r²SCAN+rVV10 gives orthorhombic Sb4Sc5Te (space group Immm) a formation energy of -1.19 eV/atom.